Computed values

Q: What does HSE12 give for ZrGe in Cmcm (-1.5% biaxial strain in the (001) plane) (remark: without LO-TO splitting)?
A: The highest optical phonon frequency at Γ is 265 cm-1.

Q: What does r²SCAN give for SrMgAgSn2 in I-4m2 (-3% uniaxial strain parallel to [001]) (remark: without LO-TO splitting)?
A: The highest optical phonon frequency at Γ is 244 cm-1.

Q: What does r²SCAN give for SrCd2PtPb in I4mm (remark: without LO-TO splitting)?
A: The highest optical phonon frequency at Γ is 136 cm-1.

Q: What does PET-OMat-S (machine-learned potential) give for HfTiNi2Ge4 in P4mm (remark: without LO-TO splitting)?
A: The highest optical phonon frequency at Γ is 263 cm-1.